First-principles data

| crystal | case | method | remark | result |
|---|---|---|---|---|
| gas-phase dissociative ionization e⁻ + AsHPh → AsPh + H⁺ + 2 e⁻ | - | PBE0-D3(BJ)//ωB97X-D3(BJ) | not checked against measurements | reaction threshold energy from thermochemistry at 0 K 16.47 eV |
| an isolated pair of neutral Sb and W atoms | lowest electronic state found, head-on collision, by centre-of-mass energy | scalar-relativistic MP2 | not checked against measurements; lacks spin-orbit coupling, which matters here | minimum approach distance at an energy of 1 eV 1.994 Å; minimum approach distance at an energy of 3 eV 1.911 Å; minimum approach distance at an energy of 10 eV 1.749 Å; minimum approach distance at an energy of 30 eV 1.534 Å; minimum approach distance at an energy of 100 eV 1.250 Å |